Calculated properties

r2SCAN run on PbGeAs2 (Cm), isolated sheet, 1-layer slab (remark: doubtful: it includes the strain energy of another functional's geometry) finished: E_f = 0.1 eV/atom
SevenNet-l3i5+D3(BJ) (machine-learned potential) run on ordered Ge0.5Si0.5O2 (F222) finished: E_f = -2.2 eV/atom
r²SCAN+D3(BJ) run on Janus SnSSe (P3m1) (remark: doubtful: it includes the strain energy of another functional's geometry) finished: E_f = -0.5 eV/atom
LDA run on In2GaAlSb4 (I-42m) finished: E_f = -0.1 eV/atom
PW91 run on ramsdellite manganese(IV) oxide (Pnma) (remark: not the ground state; doubtful: it includes the strain energy of another functional's geometry) finished: E_f = -1.8 eV/atom [lab value: formation enthalpy = -520.1 kJ/mol (orthorhombic, 298 K)]
PBE run on YNbO4 (P2/c) finished: E_f = -3.1 eV/atom
PET-OMAD-S (machine-learned potential) run on In5Ga2AlP8 (Pm) finished: E_f = -0.3 eV/atom
PBEsol run on PbCd5Se5Te (Cm) finished: E_f = -0.5 eV/atom
r2SCAN run on SnGeTi2O8 (Pmmm) finished: E_f = -2.5 eV/atom
PBEsol run on CoAuIn2 (Cmmm) finished: E_f = 0.0 eV/atom
PBEsol run on Ba4Mg2In2SiGe3 (Fmm2) finished: E_f = -0.5 eV/atom
PET-OMat-S (machine-learned potential) run on ordered GaTe0.5Se0.5 (R-3m) finished: E_f = -0.3 eV/atom
PBE run on ordered Al3Si0.5Ge0.5 (P-6m2) finished: E_f = 0.1 eV/atom
r2SCAN run on ordered Ge0.5Si2.5N4 (Pm) (remark: doubtful: it includes the strain energy of another functional's geometry) finished: E_f = -1.1 eV/atom
PBE+D3(BJ) run on WHfMo2S5Se3 (Pm) finished: E_f = -0.9 eV/atom
r2SCAN run on TiW3Al2C2 (P3m1) finished: E_f = -0.3 eV/atom